Simulation summary

crystal, space group, theory, remark, mixing enthalpy with respect to Ama2 RbKAuSb and Ama2 CsKAuSb [meV/atom]
ordered Cs0.5Rb0.5KAuSb, Pm, r2SCAN-L, doubtful: it includes the strain energy of another functional's geometry, 0.953